DFT results

AlTm (space group Pbcm); r2SCAN; interband ε2 (3 eV) 12; interband ε2 (5 eV) 7.8
AlV$_{4}$C$_{2}$P (space group P$\bar{6}$m2); r2SCAN; resistivity times mean free path along worst axis 57.1 ×10⁻¹⁶ Ω m²
C$_{6}$H$_{4}$N$_{2}$S$_{4}$ (space group P2$_{1}$/c); r2SCAN+rVV10; mean Bader charge (C) 0.01 e; mean Bader charge (H) 0.14 e; mean Bader charge (N) -0.83 e; mean Bader charge (S) 0.26 e
TlAc2CoO6 (space group P4mm); r2SCAN+U shifted to the HSE06 gap; refractive index at long wavelengths 2.19; electronic permittivity 4.81; refractive index at 589 nm 2.32; birefringence at long wavelengths 0.017; birefringence at 589 nm 0.012; onset of direct absorption at 1 per μm 2.72 eV
ZrNb3Zn8 (space group P3m1); r2SCAN; mean Bader charge (Zr) 1.29 e; mean Bader charge (Nb) 0.62 e; mean Bader charge (Zn) -0.39 e
CuFeP$_{2}$O$_{8}$ (space group R3); r2SCAN+U; gap slope with pressure 24.2 meV/GPa; calculated gap slope with log volume -3.19 eV; log moment slope with log volume -0.12; hydrostatic bulk modulus 131 GPa
RbCmS$_{4}$ (space group P4/nbm); r2SCAN+rVV10; volume 24.6 Å³ per atom
CuPdNb (space group P$\bar{6}$m2); r2SCAN; field gradient Vzz (Nb) 2.84 ×10²¹ V/m²; field gradient's asymmetry (Nb) 0.00; quadrupole coupling size (Nb) 22.0 MHz; highest NQR line (Nb) 3.66 MHz; field gradient Vzz (Pd) 0.14 ×10²¹ V/m²; field gradient's asymmetry (Pd) 0.00
SnAuBa$_{2}$ (space group P2$_{1}$/m); r2SCAN; interband ε2 (3 eV) 5.5; interband ε2 (5 eV) 7.5
LaIn3 (space group P63/mmc); r2SCAN; electrons per atom (filled shells, La 5d) 2.4; band centre from the Fermi level (filled shells, La 5d) -2.10 eV; electrons per atom (filled shells, La 4f) 0.1; band centre from the Fermi level (filled shells, La 4f) -1.19 eV; electrons per atom (filled shells, In 5s) 1.1; band centre from the Fermi level (filled shells, In 5s) -5.19 eV
MnYSi (space group P4/nmm); r2SCAN; bulk modulus 86 GPa
Y5IrZn4 (space group P4/mmm); r2SCAN; mean Bader charge (Y) 1.53 e; mean Bader charge (Ir) -2.06 e; mean Bader charge (Zn) -1.40 e